First-principles data

crystal	space group	case	method	remark	result
MgNiSi3	C2/m	Cu substituting for Ni, 1 in 10	HSE06	-	substitution energy E_sub 1.51 eV
stannite HgCu2SiTe4	I-42m, no. 121	Pt on the Si site (Pt_Si), 1 in 5	HSE06	-	substitution energy E_sub 0.77 eV
HT-PtTiGe	-	(010) surface, 7.7 Å film	PBEsol	-	work function Φ 4.61 eV
benitoite-type BaSi4O9	-	Rh on the Si site (Rh_Si) (4-fold site), 1 in 8	LDA	doubtful: it includes the strain energy of another functional's geometry	substitution energy E_sub 8.39 eV
Zr5AgSn3	P63/mcm	Cd substituting for Ag, 1 in 4	HSE06	doubtful: it includes the strain energy of another functional's geometry	substitution energy E_sub -0.01 eV
HfCu2	P6/mmm	(10-11) surface, 15.6 Å film	r²SCAN+SOC	doubtful: it includes the strain energy of another functional's geometry	surface formation energy 1.80 J/m^2
Au7In6Sb2	P-3m1	neutral O interstitial, 45-atom cell, from the pure elements	PBEsol	-	E_f -1.32 eV
Zr4CoAg intermetallic	P4/mmm, no. 123	neutral native Co interstitial (Co_i), 24-atom cell	PBEsol	-	density of states within about 0.4 eV of the Fermi energy 0.828 states/eV per atom; total spin magnetic moment of the cell 0.000 μB; largest local spin magnetic moment μ_spin 0.000 μB
SnCd4S4Se	R3m, no. 160	neutral missing Cd atom (v_Cd) (site 1 of 4), 30-atom cell, from the pure elements	HSE06	doubtful: it includes the strain energy of another functional's geometry	E_f 1.33 eV
Ti3WSi8	C222	neutral Si vacancy (next to 5 Si, 4 Ti and 1 W), 24-atom cell, from the pure elements	GAM	-	E_f 4.92 eV
RbKHgTe	F-43m	Sr substituting for K, 1 in 8	r2SCAN	-	a-axis lattice constant 8.476 angstrom; average nearest-neighbor distance at the 8-coordinate dopant site 3.513 angstrom; per-atom volume change ΔV/V0 0.296 %
IrIn2 intermetallic	I4/mcm, no. 140	(101) surface, 10.7 Å film	HSE06	-	density of states within about 0.2 eV of the Fermi energy 0.261 states/eV per atom
Sr2AgCu3P4	P-4m2	neutral Cu-on-P antisite (site 1 of 3), 30-atom cell	r²SCAN+SOC	-	density of states within about 0.4 eV of the Fermi energy 0.307 states/eV per atom
MgZrRuRh intermetallic	P4mm, no. 99	Cu on the Mg site (Cu_Mg), 1 in 8	PET-OMat-S (machine-learned potential)	-	substitution energy E_sub 1.19 eV
Mg3Au2Ag2	R-3m	(11-20) surface, 9.2 Å film	r²SCAN+SOC	-	work function Φ 4.18 eV
Mn2Ga2Si (manganese gallium silicide)	P-3m1, no. 164	(10-10) surface, 10.4 Å film	rMS-RPBEl	-	density of states within about 0.2 eV of the Fermi energy 0.507 states/eV per atom; spin polarization near the Fermi level -14.02 %; largest local spin magnetic moment μ_spin 3.589 μB